Calculated properties

The (H_{i} + Be_{Al}) complex in aluminium nitride (net spin 1 μB at charge -1 and 0 μB at charge -2) was studied in r2SCAN (remark: one charge is never the lowest (negative U); the pair isn't bound at some charges; such energies were too low in their lab check), where its E_em for electron capture at q = -1 (vertical, if radiative) equals 1.00 eV, its vertical optical ionization energy, electron to the conduction band, initial charge state -2 equals 3.60 eV, its E_em^vert (h⁺ capture, initial q = -2) equals 1.30 eV and its vertical photoionization energy for hole emission from charge state -1 equals 3.91 eV.
A Ga atom (neighbours O at 1.81, 1.82, 1.83 and 1.89 Å; nearest metal Ga at 3.14 Å; 2.42 Å from the defect) at interstitial H (charge +1; as a hydroxyl; nearest metals Ga at 2.4 Å, Ga at 2.4 Å, Ga at 2.8 Å, Ga at 3.0 Å and Ga at 3.1 Å) in amorphous Ga-Zn-O with Ga:Zn = 5:1 was studied in r²SCAN ΔSCF (remark: not checked against measurements; a learned potential made the glass; without the cell's charged background, about 0.2 eV higher per unit of positive charge), where its Ga 2p core-level binding energy shift relative to the Ga average in the defect-free film equals 0.19 eV.